MgAuF5 (P-1) by r2SCAN meta-GGA → mean phonon frequency (Mg) 332 cm-1, mean phonon frequency (Au) 148 cm-1, mean phonon frequency (F) 316 cm-1
RuSbO4 (P21/c) by r2SCAN meta-GGA → mean phonon frequency (Ru) 256 cm-1, mean phonon frequency (Sb) 233 cm-1, mean phonon frequency (O) 476 cm-1
ytterbium oxysulfide (P-3m1) by r2SCAN meta-GGA → mean phonon frequency 265 cm-1, Debye temperature of the mean phonon frequency 508 K, widest phonon gap 50 cm-1, zero point energy 49.2 meV/atom, isochoric specific heat at 298 K 0.259 J/(g K)
La3NS3 (Pnma) by r2SCAN meta-GGA → mean phonon frequency (La) 117 cm-1, mean phonon frequency (N) 399 cm-1, mean phonon frequency (S) 203 cm-1
CuZn2MnS4 (I-42m) by r2SCAN meta-GGA → mean phonon frequency (Cu) 132 cm-1, mean phonon frequency (Zn) 145 cm-1, mean phonon frequency (Mn) 179 cm-1, mean phonon frequency (S) 260 cm-1
delafossite AgRhO2 (R-3m) by r2SCAN meta-GGA → mean phonon frequency (Ag) 117 cm-1, mean phonon frequency (Rh) 262 cm-1, mean phonon frequency (O) 504 cm-1
LaPdAs (P63/mmc) by r2SCAN meta-GGA → mean phonon frequency (La) 98 cm-1, mean phonon frequency (Pd) 106 cm-1, mean phonon frequency (As) 151 cm-1
melilite-type Eu2MgSi2O7 by r2SCAN meta-GGA → mean phonon frequency (Eu) 98 cm-1, mean phonon frequency (Mg) 368 cm-1, mean phonon frequency (Si) 586 cm-1, mean phonon frequency (O) 473 cm-1
Y5Ge2O12 (C2/m) by r2SCAN meta-GGA → mean phonon frequency (Y) 180 cm-1, mean phonon frequency (Ge) 241 cm-1, mean phonon frequency (O) 423 cm-1
MgFeP4O12 (C2/c) by r2SCAN+U → mean phonon frequency (Mg) 310 cm-1, mean phonon frequency (Fe) 211 cm-1, mean phonon frequency (P) 645 cm-1, mean phonon frequency (O) 535 cm-1
As2SO6 (P21212) by r2SCAN+rVV10 → mean phonon frequency (As) 221 cm-1, mean phonon frequency (S) 666 cm-1, mean phonon frequency (O) 483 cm-1
SrIn2As2 (P63/mmc) by r2SCAN+rVV10 → mean phonon frequency (Sr) 113 cm-1, mean phonon frequency (In) 114 cm-1, mean phonon frequency (As) 154 cm-1
CuHg2GaS4 (I-4) by r2SCAN meta-GGA → mean phonon frequency (Cu) 115 cm-1, mean phonon frequency (Hg) 56 cm-1, mean phonon frequency (Ga) 177 cm-1, mean phonon frequency (S) 257 cm-1
Al2SiO5 (Pnnm) by r2SCAN meta-GGA → mean phonon frequency (Al) 433 cm-1, mean phonon frequency (Si) 601 cm-1, mean phonon frequency (O) 548 cm-1
BaY2S4 (Pnma) by r2SCAN+rVV10 → mean phonon frequency (Ba) 93 cm-1, mean phonon frequency (Y) 148 cm-1, mean phonon frequency (S) 222 cm-1
chromium silicon tritelluride (R-3) by r2SCAN+rVV10 → mean phonon frequency (Cr) 200 cm-1, mean phonon frequency (Si) 336 cm-1, mean phonon frequency (Te) 108 cm-1
UPtGa (P-62m) by r2SCAN meta-GGA → mean phonon frequency (U) 92 cm-1, mean phonon frequency (Pt) 93 cm-1, mean phonon frequency (Ga) 151 cm-1
Ag2NiInF8 (P2/m) by r2SCAN+U → mean phonon frequency (Ag) 115 cm-1, mean phonon frequency (Ni) 227 cm-1, mean phonon frequency (In) 172 cm-1, mean phonon frequency (F) 260 cm-1
Na4MgSi2Se6 (C2) by r2SCAN meta-GGA → mean phonon frequency (Na) 140 cm-1, mean phonon frequency (Mg) 185 cm-1, mean phonon frequency (Si) 370 cm-1, mean phonon frequency (Se) 130 cm-1
CaFe2Si2 (I4/mmm) by r2SCAN meta-GGA → mean phonon frequency (Ca) 201 cm-1, mean phonon frequency (Fe) 202 cm-1, mean phonon frequency (Si) 300 cm-1
Ba2ZnS2F2 (P-4m2) by r2SCAN meta-GGA → mean phonon frequency (Ba) 104 cm-1, mean phonon frequency (Zn) 134 cm-1, mean phonon frequency (S) 202 cm-1, mean phonon frequency (F) 242 cm-1
NaCrSeS (R3m) by r2SCAN meta-GGA → mean phonon frequency (Na) 162 cm-1, mean phonon frequency (Cr) 224 cm-1, mean phonon frequency (Se) 152 cm-1, mean phonon frequency (S) 242 cm-1
Cs2HgPdCl6 (I4/mmm) by r2SCAN+rVV10 → mean phonon frequency (Cs) 48 cm-1, mean phonon frequency (Hg) 77 cm-1, mean phonon frequency (Pd) 152 cm-1, mean phonon frequency (Cl) 154 cm-1
lanthanum oxycyanamide (P-3m1) by r2SCAN meta-GGA → mean phonon frequency (La) 142 cm-1, mean phonon frequency (C) 840 cm-1, mean phonon frequency (O) 364 cm-1, mean phonon frequency (N) 532 cm-1